PBEsol ΔSCF on r2SCAN+rVV10 geometries predicts that an O atom (bonded to N, and to 2 Mo of the surface) of intact adsorbed NO on bare Mo(110) (coverage 0.89 per nm²) (remark: not checked against measurements) has a XPS chemical shift of O 1s vs. O bonded to 2 H in H2O(g) (adsorbate-free surface work function added) of -3.59 eV.
HSE06 ΔSCF on r2SCAN+rVV10 geometries gives an O atom (bonded to C, and to Al of the surface) of intact adsorbed acetic acid on bare α-Al2O3(0001) (coverage 0.73 per nm²) (remark: not checked against measurements; at best metastable, as a reacted form is lower; less sure, as electrons probably drifted into a level that the hole pulls down) an O 1s core-electron binding energy shift (ΔCEBE) relative to O bound to C in an isolated AcOH molecule of 1.14 eV.
HSE06 ΔSCF predicts that an O atom (bonded to 4 Hf at 2.15 to 2.33 Å; 1.8 Å into the amorphous HfO2 from the interface) in a stack of HfO2 on GaAs(110) (remark: atoms' shifts narrowly missed their lab check; one small model of the interface) has a ΔBE(O 1s) vs. the amorphous HfO2 interior mean of 0.04 eV.
r2SCAN ΔSCF predicts that an O atom (neighbours Zn at 1.89 Å (which has 4 O), Ga at 1.89 Å (5 O), In at 2.20 Å (6 O), In at 2.49 Å (5 O); 3.98 Å from the defect) at an O vacancy holding one H (charge +1; as H on metal; the missing O was bonded to 3 In and 1 Zn; nearest metals Zn at 2.1 Å, In at 2.1 Å, In at 2.6 Å, In at 2.8 Å and Ga at 3.0 Å) in non-crystalline InGaZnO4 (remark: not checked against measurements; a learned potential made the glass; the structure isn't a minimum in HSE06; without the cell's charged background, about 0.2 eV higher per unit of positive charge) has a ΔBE(O 1s) relative to the O mean in the defect-free film of -0.17 eV.